HISS predicts that C_i near SiO₂/4H-SiC on the polar (0001) and (0001̄) faces (model 3) (4.8 Å into a-SiO₂ from interface 1 (Si-face 4H-SiC(0001)/SiO₂), coordinated by 1 O and 1 Si in charge state +2, by 1 O and 2 Si in charge state -2) (remark: one site in one model; one charge is only metastable; includes a wider rearrangement of the stack; not converged with the cell's size; its depth differs with its charge; the same calculation in HSE06 missed its lab check) has a (-1/-2) charge transition level above the VBM of 4H-SiC of 4.70 eV.